Within (RPA+rSE)@PBEsol//r2SCAN+rVV10, the reaction HF(g) → HF(surface, split or whole) on rearranged form of bare monoclinic HfO2(001), after adsorbing 11.4 HF per nm² (1.05 nm² cell) (remark: not checked against measurements; a rebuilt layer, which a real surface needn't reach; rSE may overbind here) is found to have a mean differential reaction energy over the range from zero to this coverage of -1.83 eV. Within RPBE ΔSCF on r2SCAN+rVV10 geometries, a C atom (bonded to 3 H and N; one of 6 alike) of intact adsorbed Al(NMe2)3 on clean RuAl(110) surface (areal coverage of 1.00 per square nanometer) (remark: not checked against measurements) is found to have a core-level C 1s binding-energy shift (relative to C bonded to 3 H and N in gaseous Al(NMe2)3, after adding the adsorbate-free surface's work function) of -0.93 eV. Within binary-encounter-Bethe (BEB) theory on Hartree-Fock orbitals with an ωB97M-V threshold, gaseous ZnHMe (name: hydrido(methyl)zinc) (remark: not checked against measurements) is found to have an ionization rate constant K$_{iz}$ for Maxwellian electrons at T$_e$ = 2 eV of 1.7e-16 m³/s, an ionization rate constant K$_{iz}$ for Maxwellian electrons at T$_e$ = 3 eV of 1.4e-15 m³/s, an ionization rate constant K$_{iz}$ for Maxwellian electrons at T$_e$ = 5 eV of 8.9e-15 m³/s and an ionization rate constant K$_{iz}$ for Maxwellian electrons at T$_e$ = 10 eV of 4.6e-14 m³/s. Within RPBE//rev-vdW-DF2, the reaction CH2C* + O* → CHC* + OH* on Ru(0001) (remark: not checked against measurements) is found to have a Δ$_r$E for separately adsorbed species of 0.72 eV.